Simulation summary

formula  space group  system  functional  remark  minimum Sr–F distance at maximum stress among atoms that are neighbors in the unstrained crystal [angstrom]  length of the longest original Sr–F bond at the stress maximum [angstrom]  d_min(F–F) at peak stress (neighbor pairs of the unstrained lattice) [angstrom]  longest F–F bond length at peak stress (bonds as defined in the unstrained crystal) [angstrom]
SrF2  Fm-3m  fluorite-type structure, in tension along [110], other stresses relaxed  r2SCAN meta-GGA  past the first instability in r2SCAN  2.42  2.90  2.74  3.20